{"formula": "β-Si3N4(0001) with 6.0 NH2/nm² and 6.0 NH/nm²", "case": "band of the skeletal bend at C bonded to Mo and O (mixed with the skeletal bend at Mo bonded to five C and N; the higher in wavenumber of 2 such; 2 modes per cell) at the reacting site after the step Mo(CO)6 → Mo(CO)5* + CO, 1.5 nm² surface cell", "xc": "rev-vdW-DF2", "remark": "such values missed their lab check in r2SCAN+rVV10; the product may have lower forms", "harmonic vibrational frequency (intensity-weighted average) [cm^-1]": 529}